- Si-Si cleavage step of a-Si etching by aqueous HF2⁻ (modeled at SiH2-SiH2 in the ring cluster SiH2(SiH2)4), 1 M etchant, 3 more waters treated explicitly, associative channel: PBE0-D3(BJ)/SMD//B3LYP-D4 (remark: this method missed its lab check; no saddle was found, so a constrained structure stands in for it) G(TS3) − G(separated reactants) at 25 °C for forming the Si–F bond with 2 H transfers 91.6 kJ mol⁻¹
- aqueous reaction Si(NH2)3-NHSiH3 + OH⁻ (Si–N scission, SiN_x cluster model), 1 M etchant, 3 more waters treated explicitly, associative channel: ωB97M-V/C-PCM//B3LYP-D4 (remark: this method missed its lab check; in ωB97M-V/SMD it lies below a neighboring minimum, so is no barrier from that side) free energy of the third transition state (Si-N bond breaking) with respect to the isolated reactants at 25 °C 72.2 kJ mol⁻¹
- aqueous reaction Si(NH2)3-NHSiF3 + HF2⁻ (Si–N scission, SiN_x cluster model), 1 M etchant, 3 more waters treated explicitly, associative channel: ωB97M-V/C-PCM//B3LYP-D4 (remark: this method missed its lab check; in ωB97M-V/SMD it lies below a neighboring minimum, so is no barrier from that side) ΔG(TS3, Si–N cleavage + H transfer) vs. separated reactants at 25 °C 56.9 kJ mol⁻¹
- reaction of HBr with GaCl2(H2O)–AsH2 (model compound for GaAs) that cleaves the Ga–As linkage in aqueous solution, extra explicit H2O: 3, etchant: 1 mol/L, preassociated, pathway: metal binds incoming ligand first: ωB97M-V/C-PCM//B3LYP-D4 (remark: this method missed its lab check; in ωB97M-V/SMD it lies below a neighboring minimum, so is no barrier from that side; includes the metal's uptake of water; the metal may hold too few waters) free energy of the third transition state (Ga-As bond breaking) with respect to the isolated reactants at 25 °C -5.0 kJ mol⁻¹
- the aqueous cleavage of the Si-O bond of SiF3-OSi(OH)3 (a cluster model of SiO2) by H3PO4 with H3O⁺, 3 further explicit waters, etchant at 1 mol/L, its parts already together, associative path: PBE0-D3(BJ)/SMD//B3LYP-D4 (remark: this method missed its lab check; in ωB97M-V/SMD it lies below a neighboring minimum, so is no barrier from that side; a structure keeps a stray imaginary mode; the vibrations don't confirm a saddle) TS3 free energy referenced to the free reactants (H transfer, 25 °C) 39.4 kJ mol⁻¹
- aqueous cleavage of the Si-H bond of Si(AsH2)(SiH3)(OH)-H (a cluster model of silicon with arsenic) by F⁻, 1 M etchant, 3 more waters treated explicitly, associative channel: ωB97M-V/SMD//B3LYP-D4 (remark: this method missed its lab check; in ωB97M-V/SMD it lies below a neighboring minimum, so is no barrier from that side) TS3 free energy referenced to the free reactants (H transfer, 25 °C) 59.8 kJ mol⁻¹
- the aqueous oxidation of the Ge-Si bond of Ge(OH)3-SiH3 (a cluster model of SiGe) by peracetic acid, 3 further explicit waters, etchant at 1 mol/L, multistep oxidation: LC-ωPBE-D3(BJ)/SMD//B3LYP-D4 (remark: this method missed its lab check; in ωB97M-V/SMD it lies below a neighboring minimum, so is no barrier from that side) free energy of the third transition state (Ge-Si bond breaking) with respect to the isolated reactants at 25 °C 85.4 kJ mol⁻¹
- reaction of HF with Ga(OH)2(H2O)–PH2 (model compound for GaP) that cleaves the Ga–P linkage in aqueous solution, 3 extra explicit H2O, [etchant] = 1 M, incoming ligand coordinates to the metal first: DLPNO-CCSD(T)/CBS//B3LYP-D4 plus ωB97M-V/SMD solvation (remark: this method missed its lab check; in ωB97M-V/SMD it lies below a neighboring minimum, so is no barrier from that side; includes the metal's uptake of water; the metal may hold too few waters) free energy of the third transition state (Ga-P bond breaking) with respect to the isolated reactants at 25 °C -10.6 kJ mol⁻¹
- aqueous cleavage of the Sn-O bond of Sn(CH3)(OH)2-OSn(OH)2CH3 (a cluster model of a tin-oxo resist) by two HF, extra explicit H2O: 3, etchant: 1 mol/L, preassociated, pathway: metal binds incoming ligand first: ωB97M-V/SMD//B3LYP-D4 (remark: this method missed its lab check; no saddle was found, so a constrained structure stands in for it; includes the metal's uptake of water; the metal may hold too few waters; forms with a further bridge, which can be much lower, were left out) ΔG‡ for Sn-F bond formation via TS3 measured from the separated reactants at 25 °C -20.1 kJ mol⁻¹
- Ge-H bond cleavage in GeH(SiH3)F-H (SiGe cluster model) by aqueous OH⁻, 1 M etchant, 3 more waters treated explicitly, associative channel: r2SCAN-D4/SMD//B3LYP-D4 (remark: this method missed its lab check; in ωB97M-V/SMD it lies below a neighboring minimum, so is no barrier from that side) TS3 free energy referenced to the free reactants (H transfer, 25 °C) 72.6 kJ mol⁻¹
- aqueous Si-Si cleavage reaction between HF and the SiH2(OH)-Si(OH)3 cluster model of silicon, 1 M etchant, 3 more waters treated explicitly, associative channel: LC-ωPBE-D3(BJ)/SMD//B3LYP-D4 (remark: this method missed its lab check; in ωB97M-V/SMD it lies below a neighboring minimum, so is no barrier from that side) Gibbs free energy of TS3 (3 H transfers) relative to the separated reactants at 25 °C 87.6 kJ mol⁻¹
- the aqueous cleavage of the Ga-O bond of Ga(OH)2(H2O)-OZn(OH)(H2O)2 (a cluster model of an oxide of In, Ga, Zn or Sn, such as IGZO or ITO) by oxalic acid, 3 further explicit waters, etchant at 1 mol/L, a path on which the metal first binds the new group: LC-ωPBE-D3(BJ)/SMD//B3LYP-D4 (remark: this method missed its lab check; in ωB97M-V/SMD it lies below a neighboring minimum, so is no barrier from that side; includes the metal's uptake of water; the metal may hold too few waters; forms with a further bridge, which can be much lower, were left out) TS3 free energy referenced to the free reactants (H transfer, 25 °C) -39.1 kJ mol⁻¹
- the aqueous cleavage of the Si-O bond of Si(OSiH3)(OH)2-OH (a cluster model of SiO2) by HF, 3 further explicit waters, etchant at 1 mol/L, associative path: DLPNO-CCSD(T)/CBS//B3LYP-D4 plus ωB97M-V/SMD solvation (remark: this method missed its lab check) free energy of the third transition state (Si-O bond breaking) with respect to the isolated reactants at 25 °C 30.1 kJ mol⁻¹, relative Gibbs energy of the post-reaction complex (25 °C, separated reactants as zero) -5.2 kJ mol⁻¹
- oxidation of the In–Sb bond in the InSb cluster model InCl2(H2O)-SbH2 by H2O2 in aqueous solution, stepwise oxidation mechanism, 3 additional explicit waters, etchant concentration 1 mol/L: PBE0-D3(BJ)/SMD//B3LYP-D4 (remark: this method missed its lab check; in ωB97M-V/SMD it lies below a neighboring minimum, so is no barrier from that side; the vibrations don't confirm a saddle; includes the metal's uptake of water; the metal may hold too few waters) free energy of the third transition state (In-Sb bond breaking) with respect to the isolated reactants at 25 °C -235.4 kJ mol⁻¹
- the aqueous cleavage of the Si-Ge bond of Si(SiH3)2(OH)-GeH3 (a cluster model of SiGe) by HF2⁻, 3 further explicit waters, etchant at 1 mol/L, associative path: PBE0-D3(BJ)/SMD//B3LYP-D4 (remark: this method missed its lab check; in ωB97M-V/SMD it lies below a neighboring minimum, so is no barrier from that side) TS3 free energy referenced to the free reactants (H transfer, 25 °C) 44.6 kJ mol⁻¹
- the aqueous oxidation of the Si-P bond of SiH2(OH)-PH2 (a cluster model of phosphorus-doped silicon) by peracetic acid, 3 further explicit waters, etchant at 1 mol/L, multistep oxidation: ωB97M-V/SMD//B3LYP-D4 (remark: this method missed its lab check; no saddle was found, so a constrained structure stands in for it) ΔG(TS3, Si–O cleavage + H transfer) vs. separated reactants at 25 °C -260.1 kJ mol⁻¹
- the aqueous cleavage of the P-O bond of PH(O)(OCH2CH3)-OCH2CH3 by acid hydrolysis with H3O⁺, 3 further explicit waters, etchant at 1 mol/L, associative path: ωB97M-V/SMD//B3LYP-D4 (remark: this method missed its lab check; in ωB97M-V/SMD it lies below a neighboring minimum, so is no barrier from that side; probably too high, as the hydronium must stay beside the bond) ΔG(TS3, P–O cleavage + H transfer) vs. separated reactants at 25 °C 94.5 kJ mol⁻¹
- the aqueous cleavage of the Si-H bond of SiH(SiH3)2-H (a cluster model of silicon) by OH⁻, 3 further explicit waters, etchant at 1 mol/L, associative path: DLPNO-CCSD(T)/CBS//B3LYP-D4 plus ωB97M-V/SMD solvation (remark: this method missed its lab check; in ωB97M-V/SMD it lies below a neighboring minimum, so is no barrier from that side) TS3 free energy referenced to the free reactants (H transfer, 25 °C) 62.4 kJ mol⁻¹
- the aqueous cleavage of the Si-Si bond of SiH2(SiH3)-SiH3 (a cluster model of silicon) by HO2⁻ (keeping its O-O bond), 3 further explicit waters, etchant at 1 mol/L, associative path: r2SCAN-D4/SMD//B3LYP-D4 (remark: this method missed its lab check; in ωB97M-V/SMD it lies below a neighboring minimum, so is no barrier from that side) TS3 free energy referenced to the free reactants (H transfer, 25 °C) 49.0 kJ mol⁻¹
- the aqueous cleavage of the B-N bond of B(OH)2-NHB(NH2)2 (a cluster model of boron nitride) by acid hydrolysis with H3O⁺, 3 further explicit waters, etchant at 1 mol/L, associative path: ωB97M-V/SMD//B3LYP-D4 (remark: this method missed its lab check; in ωB97M-V/SMD it lies below a neighboring minimum, so is no barrier from that side) free energy of the third transition state (B-N bond breaking) with respect to the isolated reactants at 25 °C 12.9 kJ mol⁻¹
- aqueous cleavage of the Si-N bond of Si(NH2)2-NH in the ring Si(NH2)2NH(SiH2NH) (a cluster model of silicon nitride) by water, associative route in pure H₂O, 3 explicit waters in addition to the reactants: r2SCAN-D4/SMD//B3LYP-D4 (remark: this method missed its lab check; in ωB97M-V/SMD it lies below a neighboring minimum, so is no barrier from that side) ΔG(TS3, Si–N cleavage + H transfer) vs. separated reactants at 25 °C -36.1 kJ mol⁻¹
- aqueous cleavage of the B-N bond of B(OH)2-NHBH2 (a cluster model of boron nitride) by acid hydrolysis with H3O⁺, 1 M etchant, 3 more waters treated explicitly, associative channel: ωB97M-V/C-PCM//B3LYP-D4 (remark: this method missed its lab check; in ωB97M-V/SMD it lies below a neighboring minimum, so is no barrier from that side; probably too high, as the hydronium must stay beside the bond) ΔG(TS3, B–N cleavage + H transfer) vs. separated reactants at 25 °C 77.0 kJ mol⁻¹
- aqueous cleavage of the B-N bond of B(NH2)(OH)-NHB(NH2)2 (a cluster model of boron nitride) by HF with H3O⁺, 3 additional explicit water molecules, 1 M preassociated etchant, associative pathway: ωB97M-V/SMD//B3LYP-D4 (remark: this method missed its lab check; no saddle was found, so a constrained structure stands in for it) free energy of the third transition state (B-N bond breaking) with respect to the isolated reactants at 25 °C -16.2 kJ mol⁻¹
- reaction of HF with SiF3–OSiF3 (model compound for SiO2) that cleaves the Si–O linkage in aqueous solution, 1 M etchant, 3 more waters treated explicitly, associative channel: ωB97M-V/SMD//B3LYP-D4 (remark: this method missed its lab check; no saddle was found, so a constrained structure stands in for it) ΔG(TS3, Si–O cleavage + H transfer) vs. separated reactants at 25 °C 3.5 kJ mol⁻¹